DFT results

crystal  space group  method  remark  carrier thermal conductivity at 300 K according to the Wiedemann–Franz law [W/m-K]  B/G  compressional wave velocity [km/s]  shear sound velocity [km/s]  mean sound speed [km/s]  Debye temperature [K]  minimum phonon thermal conductivity [W/m-K]
Ga3OsTb  Pm-3m, no. 221  DFT (r2SCAN)  metallic, and in good metals electrons carry most of the heat  16  1.87  4.62  2.58  2.87  330  0.81